Computed values

GaAl3N4 (Pmn21, no. 31) by r²SCAN (remark: signs depend on the cell's orientation) → electronic contribution to the Pockels coefficient r33 0.30 pm/V, electronic contribution to the Pockels coefficient r13 0.12 pm/V, electronic contribution to the Pockels coefficient r23 0.12 pm/V, electronic contribution to the Pockels coefficient r42 0.11 pm/V, electronic contribution to the Pockels coefficient r51 0.12 pm/V
Ba2ZrVS6 (Fm-3m, no. 225) by r²SCAN → electric field gradient (EFG) Vzz at vanadium nuclei -5.97 ×10²¹ V/m², electric field gradient asymmetry η at the vanadium nucleus 0.00, magnitude of e²qQ/h at the V site 7.50 MHz, frequency of the uppermost V NQR line 1.61 MHz
MnNi14Al (P4/mmm) by r²SCAN + spin-orbit coupling → magnetocrystalline anisotropy coefficient -0.25 MJ/m³, magneto-crystalline anisotropy energy E_MCA -0.018 meV per magnetic atom
Ge5Te4Se (C2/m, no. 12) by HSE06 + spin-orbit coupling → σ/τ (undoped, 900 K) 3.1 ×10¹⁸ per Ω m s
RbCoUS3 (Cmcm) by r²SCAN → spin polarisation at the Fermi level -100 %
VAu2Zn (P4/mmm, no. 123) by r²SCAN + spin-orbit coupling → orbital moment of V for c-axis magnetisation 0.011 μB, m_orb(V) for M ∥ a 0.005 μB
Ba6AuP2I3 (C2/m, no. 12) by r²SCAN+rVV10 → total magnetic moment per atom 0.00 μB/atom
Ba7Pd4Au (Cm), 197Au Mössbauer spectrum by r²SCAN → quadrupolar splitting for Au 0.92 mm/s, electric field gradient (EFG) Vzz at gold nuclei 8.37 ×10²¹ V/m², electric field gradient asymmetry η at the gold nucleus 0.45
Cd5Te4S (R3m, no. 160) by HSE06 + spin-orbit coupling → intrinsic Seebeck coefficient at 600 K -366 μV K⁻¹
stannite copper cadmium tin selenide, Cu antisite on the Sn site by HSE → (1−/2−) defect level above the top of the valence band 0.55 eV, (1−/2−) defect level below the bottom of the conduction band 0.06 eV
Sm2Zn(SO4)2(TeO3)2 (P-1), at 300 K by r²SCAN → lattice thermal conductivity κL 2.1 W/m·K, monoisotopic lattice thermal conductivity 2.1 W/m·K, phonon thermal conductivity for a grain size of 100 nm 1.7 W/m·K, phonon thermal diffusivity 1.0 mm²/s, heat-capacity-weighted phonon–phonon linewidth in per cent of frequency 2.5
CuAl2Si2O7F2 (Pnma), neutral Al vacancy, Al-rich by r²SCAN → formation energy without structural relaxation 15.66 eV